DFT results

We ran r2SCAN with HSE06 band edges on the point defect C_N in MgGa2SiN4 in I-42m, No. 121 (at the allowed chemical potentials that minimize its formation energy) and found that its formation energy E_f of the defect with charge +3 for a Fermi level at the top of the valence band is 1.94 eV, its formation energy E_f of the defect with charge +2 for a Fermi level at the top of the valence band is 1.77 eV, its formation energy E_f of the defect with charge +1 for a Fermi level at the top of the valence band is 2.07 eV, its formation energy E_f of the defect with charge 0 for a Fermi level at the top of the valence band is 2.49 eV and its formation energy E_f of the defect with charge -1 for a Fermi level at the top of the valence band is 4.55 eV. We ran r2SCAN+rVV10 on Bi10Se3 in R-3m, No. 166 and found that its shortest Bi–Se bond length is 2.92 Å and its Bi–Bi nearest-neighbor distance is 3.03 Å. We ran HSE06 hybrid DFT on F on S's site next to Se on S's site in 2H-MoS2 in P63/mmc (remark: F_S–Se_S(0) has its parts in two layers) and found that its E_b (positive means attraction) for (F_S-Se_S) (q = 0) from F_S (q = 0) + Se_S (q = 0) is 0.01 eV. We ran r2SCAN+rVV10 with HSE06 band edges on the point defect Cd_Sb in chalcopyrite CdSiSb2 and found that its number of singly occupied orbitals in the +1 charge state is 0.00, its number of singly occupied orbitals in the 0 charge state is 1 and its number of singly occupied orbitals in the -1 charge state is 0.00. We ran r2SCAN+rVV10 with HSE06 band edges on Mg on Cu's site in Cu2MoS4 in P-42m (remark: further charges may be stable) and found that its number of singly occupied orbitals in the +1 charge state is 0.00 and its number of singly occupied orbitals in the 0 charge state is 1. We ran HSE06 hybrid DFT on the point defect V_N in zinc-blende gallium nitride and found that its charge-state transition level (3+/2+) referenced to the VBM is 0.25 eV, its charge-state transition level (3+/2+) under the CBM is 2.75 eV, its charge-state transition level (2+/1+) referenced to the VBM is 0.36 eV, its charge-state transition level (2+/1+) under the CBM is 2.65 eV, its charge-state transition level (1+/0) referenced to the VBM is 2.98 eV and its charge-state transition level (1+/0) under the CBM is 0.03 eV. When the ZnBeS2 (100) surface in Pna21, No. 33 (top layer ZnBeS2, then ZnBeS2) is calculated with r2SCAN meta-GGA, the empty surface state depth below E_C is 0.25 eV and the directionally averaged tensile surface stress is 0.2 N/m. When the (101) surface of tantalum ditelluride (TaTe2) in C2/m, No. 12 (top layer Te, then Te, Ta, Te and Ta) is calculated with r2SCAN+rVV10, the E_surf is 0.5 J m-2.